Simulation summary

r2SCAN on HSE06 geometries gives the Ge-Mg pair (Ge_In–Mg_In) in bixbyite In2O3 (charge +1, spin 1/2, on the In site with 6 O at a mean 2.18 Å and the In site with 6 O at a mean 2.19 Å, about C1 symmetry, nucleus: In with 6 O at 2.14 to 2.27 Å, 4.59 Å from the atom with the most spin) (remark: a lower, rearranged state exists; the isotropic part lacks core polarization) an isotropic ¹¹⁵In hyperfine coupling a of -87.5 MHz and an axial ¹¹⁵In hyperfine coupling b (A∥ = a + 2b) of 4.65 MHz.